DFT results

At the LDA+U level, Ag substituting for Cu in CuSiO3 (space group Pmma) (1 in 8) (remark: not the ground state; doubtful) shows a total magnetization of the cell of 4 μ_B and a highest spin moment of any atom of 0.695 μ_B.
At the r2SCAN+rVV10 level, Sn substituting for Fe in Rb3FeO3 (space group C2/m) (1 in 6) shows a total magnetization of the cell of 4 μ_B and a highest spin moment of any atom of 3.689 μ_B.